{"formula": "As1 Au1 Sr1", "sg": "P6_3/mmc", "xc": "r²SCAN+rVV10", "calculated band-gap energy [eV]": 0.00}
{"formula": "Ca3Ag4Au3", "sg": "P21/m", "xc": "DFT (r2SCAN)", "heat of formation [eV per atom]": -0.51}
{"formula": "Co1 Cu2 O5 Sb1", "sg": "Cm", "xc": "r²SCAN+U+rVV10", "density [g/cm³]": 6.26, "formation energy ΔEcp relative to the most competing phases [meV atom⁻¹]": 85, "total density of states (TDOS) at EF [per eV per atom]": 0.15}
{"formula": "Mn4 Pt1 Rh3", "sg": "R-3m", "xc": "DFT (r2SCAN)", "shear modulus of elasticity [GPa]": 82, "elastic modulus [GPa]": 213}
{"formula": "As1 O1 Y1 Zn1", "sg": "P4/nmm", "xc": "r²SCAN+rVV10", "density [g/cm³]": 6.00, "cohesive energy per atom [eV per atom]": 5.05}
{"formula": "Lu4Y8Fe4GaPb", "sg": "Immm", "xc": "DFT (r2SCAN)", "maximum local moment m_max [μB]": 2.17, "μ0M [T]": 0.00, "magnitude of the spin polarisation P at the Fermi energy [%]": 0.00, "energy change from FM to the most stable non-FM ordering [meV per magnetic atom]": -5.1}
{"formula": "O6 Ru1 V1 Y1", "sg": "P-1", "xc": "DFT (r2SCAN)", "V/N [Å3/atom]": 12.0}
{"formula": "NiScF7", "sg": "Imma", "xc": "the RPA on formation and cohesion (on r²SCAN's orbitals)", "ΔEf^RPA [eV per atom]": -2.54, "E_coh (RPA) [eV per atom]": 4.01}
{"formula": "O5 Ti1 Tl2", "sg": "Pnma", "xc": "r²SCANh", "calculated lowest direct bandgap [eV]": 1.74, "calculated E_gap with SO coupling [eV]": 1.74, "density [g/cm³]": 8.78, "formation energy ΔEcp relative to the most competing phases [meV atom⁻¹]": -12}
{"formula": "Hf3In2Ga", "sg": "P-1", "xc": "DFT (r2SCAN)", "density [g/cm³]": 11.07, "formation energy ΔEcp relative to the most competing phases [meV atom⁻¹]": 14, "cohesive energy per atom [eV per atom]": 4.81, "total density of states (TDOS) at EF [per eV per atom]": 0.48}
{"formula": "InMoO3", "sg": "R3c", "xc": "DFT (r2SCAN)", "shear modulus of elasticity [GPa]": 58, "elastic modulus [GPa]": 159}
{"formula": "Li1 O3", "sg": "P4_2nm", "xc": "r²SCAN+rVV10", "heat of formation [eV per atom]": -0.64}
{"formula": "C1 Cr2 Si1 Y1", "sg": "Cmcm", "xc": "DFT (r2SCAN)", "V/N [Å3/atom]": 14.8}
{"formula": "fluorite-type CoSi2", "case": "(110) face, without spin polarization", "xc": "DFT (r2SCAN)", "work function φ [eV]": 5.00, "expt.": "CoSi2 (Fm-3m): work function = 4.62 eV (polycrystal)"}
{"formula": "Sb3 Sr3 V1", "sg": "C2/m", "xc": "hybrid DFT (HSE06)", "remark": "the magnetic order is undecided", "magnetization M [μ_B/atom]": 0.00}
{"formula": "Ba1 F8 W1", "sg": "Pna2_1", "xc": "DFT (r2SCAN)", "magnetization M [μ_B/atom]": 0.00}